Zr4NiGa (I422) was studied in r²SCAN, where its mean Zr Bader volume equals 19.0 Å³, its mean Ni Bader volume equals 19.0 Å³ and its mean Ga Bader volume equals 20.8 Å³. Within r²SCAN+rVV10, C17H12O3S (P21) is found to have a mean C Bader volume of 9.9 Å³, a mean H Bader volume of 6.1 Å³, a mean O Bader volume of 16.1 Å³ and a mean S Bader volume of 26.1 Å³.